compound & space group & system & method & result \\
\hline
NbMo2 & #164 & - & SCAN & calculated band gap 0.00 eV \\
alpha-platinum(IV) oxide & #164 & isolated sheet, 2 monolayers & PBE+D3(BJ) & valence band maximum below the vacuum level 6.96 eV \\